Calculated properties

According to GFN1-xTB (tight binding), 2H-SiC (P63mc) has a lowest optical phonon at the zone centre (negative if imaginary) of 232.6 cm⁻¹.

According to LDA, hexagonal LuHBr2 (P63/mmc) has a mean electron mass of 0.74 electron masses.

According to PBEsol, stannite Cu2ZnGeTe4 (uniaxial strain ε = -4.5% along [110]) (remark: without LO-TO splitting) has a top optical phonon of 227 cm⁻¹.

At the HSE06 level, orthorhombic RbAg2H3 (Immm) shows a theoretical smallest direct gap of 2.303 eV.

According to HSE06, cubic Pt2CuAs (Fm-3m) has a lowest optical phonon at the zone centre (negative if imaginary) of 94.16 cm⁻¹.

According to PBEsol, rhombohedral ordered Cd0.5Zn0.5S (R3m) (uniaxial strain ε = -2.4% along [0001]) (remark: without LO-TO splitting) has a top optical phonon of 333 cm⁻¹.

At the PBEsol level, orthorhombic CaNiS2 (Cmcm) shows an energy of formation of -1.17 eV per atom.

At the HSE06 level, cubic ScAgCuGa (F-43m) shows an energy of formation of -0.35 eV per atom.